transition-state theory on r2SCAN+rVV10 gives the reaction N-H* + Mo(MeCp)(CO)2(NO) → N-Mo(CO)2(NO)* + MeCpH (Mo(MeCp)(CO)2(NO) = dicarbonyl(methylcyclopentadienyl)(nitrosyl)molybdenum) at a full inhibitor layer of acetylacetone (enol) (bound by Hacac + NH2* → C5H7O2* + NH3; 3.4 per nm²) on NH₂/NH-terminated amorphous Si₃N₄ (4.3 NH₂/nm², 4.3 NH/nm²) (1.16 nm² surface unit cell, gas-phase pressure of 10 Pa) (remark: not checked against measurements; from a constrained structure, not a true saddle; its edge-sharing tetrahedra may be unusually reactive; one patch of a glass that a learned potential made; the slab has a lower form; with estimated vibrations) a log10 of the prefactor of the reaction from the adsorbed state in s⁻¹ (250 °C) of 11.7 and a log10 of the rate constant of the reaction from the adsorbed state in s⁻¹ (250 °C) of -42.9. r2SCAN predicts that Ge:ZrO₂, monoclinic P21/c, with Ge on 3.12% of cation sites and uncompensated V_O on 3.12% of O sites (stress-free, Zr₃₁GeO₆₂ SQS supercell, one configuration) (remark: not checked against measurements) has a mean static permittivity (at fixed strain) of 19.9, a mean optical permittivity of 5.07, a lowest principal static permittivity (at fixed strain) of 16.8, a middle principal static permittivity (at fixed strain) of 20.6 and a highest principal static permittivity (at fixed strain) of 22.5. PBEsol on rescaled r2SCAN geometries gives a freestanding 0.65-nm-thick (112̄0)-oriented thin film of Pd₂Si (P6̄2m, hexagonal) (asymmetric slab of 10 atomic layers, Pd-terminated top surface cut 0.44 Å above the next Pd plane, T = 300 K, transport along [11̄00]) (remark: not checked against measurements) a ballistic conductance per width (Fermi level shifted by -0.2 eV) of 4.08 G₀/nm, a ballistic conductance per width (Fermi level shifted by -0.1 eV) of 4.10 G₀/nm, a ballistic conductance per width (Fermi level shifted by +0.1 eV) of 3.13 G₀/nm and a ballistic conductance per width (Fermi level shifted by +0.2 eV) of 2.64 G₀/nm. CCSD(T)//PBE0-D3(BJ) gives the gas-phase reaction Sb(OH) → Sb + OH (remark: not checked against measurements) a bond dissociation enthalpy at 298 K of 288.3 kJ/mol. ωB97X-D3(BJ) predicts that the reactant complex of the gas-phase insertion NbBr5 + SiF2 → Nb(SiBrF2)Br4 (singlet) has an entropy at 298 K and 1 bar relative to the separated reactants of -157.5 J/(mol K), a Nb-F distance (additional bond between the two reactants) of 2.24 Å, a Nb-F Mayer bond order (additional bond between the two reactants) of 0.27 and a total Hirshfeld charge on the first reactant's atoms of 0.09 e. r2SCAN gives an O atom (bonded to 3 In and 1 Zn; 3.23 Å from the defect) at interstitial H (charge -1; as H on metal; nearest metals Zn at 1.7 Å, In at 1.9 Å, In at 2.8 Å, Zn at 3.0 Å and Zn at 3.2 Å) in amorphous indium gallium zinc oxide with an atomic ratio of In:Ga:Zn = 3:1:2 (remark: such values missed their lab check; a learned potential made the glass; usually not the lowest form at this charge; includes a lasting rearrangement of the glass) a quadrupole coupling C_Q of ¹⁷O of 1.33 MHz and a field-gradient asymmetry η of 0.76. RPBE ΔSCF on r2SCAN+rVV10 geometries predicts that an I atom (bonded to C, and to 2 Cu of the surface) of intact adsorbed CH3I on bare Cu(111) (coverage 1.14 per nm²) (remark: not checked against measurements) has a core-level I 3d5/2 binding-energy shift (relative to I bonded to C in gaseous CH3I, after adding the adsorbate-free surface's work function) of -1.56 eV. harmonic transition-state theory on r2SCAN+rVV10//rev-vdW-DF2 predicts that the dissociation of SiN(C(CH₃)(NCH₃))(CH₃)* into Me-amd* and Si* on the Ir(111) surface (Me-amd: N,N'-dimethylacetamidinate) (remark: the same calculation in rev-vdW-DF2 missed its lab check on barriers) has a log10 of the forward rate constant in s⁻¹ (200 °C) of 10.1, a log10 of the forward rate constant in s⁻¹ (300 °C) of 10.5, a log10 of the forward rate constant in s⁻¹ (400 °C) of 10.8 and a log10 of the backward rate constant in s⁻¹ (300 °C, per site at unit coverages) of 7.6. CCSD(T)//ωB97X-D3(BJ) predicts that the gas-phase dissociative electron attachment e⁻ + AlMe2(tBu) → AlMe2 + tBu⁻ (remark: not checked against measurements) has a thermochemical threshold energy at 0 K of 3.03 eV. r2SCAN predicts that the point defect Pt_Al in w-AlN (minimum-energy configuration at every charge state) (remark: not checked against measurements) has a relaxation volume (charge 0) of 7.9 Å³, a slope of the formation energy with tensile biaxial strain in the (001) plane (charge 0) of -122 meV/% and a slope of the formation energy with tensile strain under uniaxial stress along [100] (charge 0) of -44 meV/%. CCSD(T) with measured sublimation enthalpies and rev-vdW-DF2's formation energy of the solid predicts that the reaction 3 IrCl(CO)3(g) + 13/6 Si3H8(g) → Ir3Si5(s) + 3/2 SiCl2(g) + 9 CO(g) + 26/3 H2(g) has a reaction enthalpy at 298 K of -2.98 eV. transition-state theory on optB88-vdW//r2SCAN+rVV10 gives the reaction O-H* + Hf(MeCp)2Me2 → O-Hf(MeCp)2Me* + CH4 (Hf(MeCp)2Me2 = dimethylbis(methylcyclopentadienyl)hafnium) at a full inhibitor layer of aniline (bound by aniline + OH* → C6H6N* + H2O; 4.2 per nm²) on a-HfO₂ (6.7 OH/nm²) (1.19 nm² surface unit cell, gas-phase pressure of 10 Pa) (remark: not checked against measurements; crowded by its periodic images; from a constrained structure, not a true saddle; one patch of a glass that a learned potential made; with estimated vibrations) a log10 of the rate constant of the reaction from the adsorbed state in s⁻¹ (250 °C) of -37.7.